DFT results

Within ωB97M-V/SMD//B3LYP-D4 with no outer waters and a literature proton hydration energy, [In(C2O4)(H2O)4]⁺(aq) = [In(C2O4)(OH)(H2O)3](aq) + H⁺(aq) (ligand, in any protonation state: oxalate) (remark: this method missed its lab check; the method's mean absolute error on like measurements is 4.1 log units) is found to have a pKa at 25 °C of -0.5 and a standard Gibbs energy of reaction at 25 °C of -3.0 kJ/mol.
[Al(C6H4O2)(H2O)4]⁺(aq) = [Al(C6H4O2)(OH)(H2O)3](aq) + H⁺(aq) (ligand, in any protonation state: catecholate) was studied in r²SCAN-D4/SMD//B3LYP-D4 with 12 explicit outer waters (remark: the same calculation in ωB97M-V/SMD missed its lab check; the method's mean absolute error on like measurements is 2.6 log units), where its pKa at 25 °C equals 2.9.
Within DLPNO-CCSD(T)/CBS//B3LYP-D4 plus ωB97M-V/SMD solvation with no outer waters and a literature proton hydration energy, the aqueous equilibrium [Te(OH)3(H2O)2]⁺ ⇌ [TeO(OH)2(H2O)] + H2O + H⁺ (remark: the same calculation in ωB97M-V/SMD missed its lab check; the method's mean absolute error on like measurements is 4.4 log units) is found to have a pKa at 25 °C of -0.8.
Within PBE0-D3(BJ)/SMD//B3LYP-D4 with 12 explicit outer waters, H⁺ release from aqueous [FeCl2(H2O)4]⁺ with elimination of H2O to form dissolved [FeCl2(OH)(H2O)2] (remark: the same calculation in ωB97M-V/SMD missed its lab check; the method's mean absolute error on like measurements is 2.2 log units) is found to have a pKa at 25 °C of 1.0.
[CeCl(H2O)7]3+ = [CeCl(OH)(H2O)6]2+ + H+ (aqueous) was studied in LC-ωPBE-D3(BJ)/SMD//B3LYP-D4 with no outer waters and a literature proton hydration energy (remark: the same calculation in ωB97M-V/SMD missed its lab check; the method's mean absolute error on like measurements is 4.1 log units), where its pKa at 25 °C equals -7.6.
Within PBE0-D3(BJ)/SMD//B3LYP-D4 with no outer waters and a literature proton hydration energy, H⁺ release from aqueous [CeCl2(H2O)7]⁺ with elimination of H2O to form dissolved [CeCl2(OH)(H2O)5] (remark: the same calculation in ωB97M-V/SMD missed its lab check; the method's mean absolute error on like measurements is 4.1 log units) is found to have a pKa at 25 °C of 9.6.
the dissociation of C8H5O4⁻ into H⁺ and C8H4O4²⁻ in water (ligand, in any protonation state: phthalate) was studied in ωB97M-V/SMD//B3LYP-D4 with no outer waters and a literature proton hydration energy (remark: this method missed its lab check; the method's mean absolute error on like measurements is 3.0 log units), where its pKa at 25 °C equals 5.4 and its standard Gibbs energy of reaction at 25 °C equals 30.9 kJ/mol.
Within ωB97M-V/SMD//B3LYP-D4 with 12 explicit outer waters plus a DLPNO-CCSD(T) correction found without them, the dissociation of C4H3O4⁻ into H⁺ and C4H2O4²⁻ in water (ligand, in any protonation state: maleate) (remark: the method's mean absolute error on like measurements is 1.0 log units) is found to have a pKa at 25 °C of 5.1.
the aqueous equilibrium [Co(C3H2O4)(H2O)4] ⇌ [Co(C3H2O4)(OH)(H2O)3]⁻ + H⁺ (ligand, in any protonation state: malonate) was studied in LC-ωPBE-D3(BJ)/SMD//B3LYP-D4 with no outer waters and a literature proton hydration energy (remark: the same calculation in ωB97M-V/SMD missed its lab check; the method's mean absolute error on like measurements is 4.1 log units), where its pKa at 25 °C equals 14.2.
the aqueous equilibrium HBr ⇌ Br⁻ + H⁺ was studied in r²SCAN-D4/SMD//B3LYP-D4 with 12 explicit outer waters (remark: the method's mean absolute error on like measurements is 2.0 log units; a species often fell apart among outer waters), where its pKa at 25 °C equals -14.2.
Within ωB97M-V/C-PCM//B3LYP-D4 with no outer waters and a literature proton hydration energy, the aqueous-phase deprotonation step [MoO2(C2O4)(H2O)2] → [MoO2(C2O4)(OH)(H2O)]⁻ + H⁺ (ligand, in any protonation state: oxalate) (remark: the same calculation in ωB97M-V/SMD missed its lab check) is found to have a pKa at 25 °C of -11.0.
the aqueous-phase deprotonation step [ZnCl2(H2O)2] → [ZnCl2(OH)(H2O)]⁻ + H⁺ was studied in r²SCAN-D4/SMD//B3LYP-D4 with 12 explicit outer waters (remark: the same calculation in ωB97M-V/SMD missed its lab check; the method's mean absolute error on like measurements is 2.6 log units), where its pKa at 25 °C equals 6.7.